First-principles data

With HISS, we obtain for a Si vacancy in β-Si3N4 (μ_tot(q = -2) = 0 μB, μ_tot(q = -3) = 1 μB) (remark: a lower electronic state was found; one vibration describes it poorly; such values missed their lab check) a SHR in charge state -2, from the geometry of charge state -3 of 28, an effective phonon energy ħΩ in charge state -2, along the -2/-3 configuration coordinate of 98 meV, a SHR in charge state -3, from the geometry of charge state -2 of 91 and an effective phonon energy ħΩ in charge state -3, along the -2/-3 configuration coordinate of 37 meV.